DFT results

## thermal ALD of Mo on Mo(110) from Mo((CH3)3CN)2(N(CH3)2)2, then NH3, then H2, doses: 10 Pa for 2 s then 100 Pa for 10 s then 100 Pa for 10 s, with 5 s purges
a mean-field microkinetic model on r²SCAN+rVV10//rev-vdW-DF2 (worse than guessing on published processes) results
remark: this model missed its lab check; the model has no sink for the precursor's carbon, so any that stays limits growth; no growth of Mo, with solid MoC favoured; that may be false, as this functional puts deposition too far uphill
net Mo loading per cycle at T = 200 °C: 0.00 atoms/nm²
net Mo loading per cycle at T = 300 °C: 0.00 atoms/nm²
net Mo loading per cycle at T = 400 °C: 0.00 atoms/nm²

## thermal ALD cycle MoF6 → purge → Si3H8 → purge for Mo3Si on the Si-terminated (110) surface of Mo3Si, doses: 10 Pa for 2 s then 100 Pa for 10 s, with 5 s purges
a mean-field microkinetic model on optB88-vdW//rev-vdW-DF2 (worse than guessing on published processes) results
remark: this model missed its lab check; some by-products' volatility is assumed; saturation is unsure, as dense layers rebuild the surface; self-limited growth, off the film's composition; the amount may depend on the film's assumed reach
net Mo loading per cycle at T = 200 °C: 12 atoms/nm²
net Si loading per cycle at T = 200 °C: 24 atoms/nm²
net Mo loading per cycle at T = 300 °C: 14 atoms/nm²
net Si loading per cycle at T = 300 °C: 28 atoms/nm²
net Mo loading per cycle at T = 400 °C: 16 atoms/nm²
net Si loading per cycle at T = 400 °C: 32 atoms/nm²